CdHgZn2S4 in P3m1, (11-20) surface, 10.0 Å film
functional: PBE+D4
remark: doubtful: it includes the strain energy of another functional's geometry
specific surface energy: 0.43 J/m²